Ga3Al3B2As8 (R3m)
functional: HISS+SOC
computed direct gap E_g,dir: 0.978 eV